First-principles data

Within DFT (PBEsol), Ca2BiI (space group P4/mmm) is found to have a lowest optical phonon frequency at Γ (imaginary shown as negative) of 39.43 cm-1.

lithium gallium sulfide (space group I-42d) was studied in r2SCAN meta-GGA, where its lowest optical phonon frequency at Γ (imaginary shown as negative) equals 120.7 cm-1.

Within DFT (PBEsol), tetragonal thallium monoselenide is found to have a lowest optical phonon frequency at Γ (imaginary shown as negative) of 15.70 cm-1.

Pd4In3 (space group R-3) was studied in PET-OMAD-S (machine-learned potential), where its lowest optical phonon frequency at Γ (imaginary shown as negative) equals 42.67 cm-1.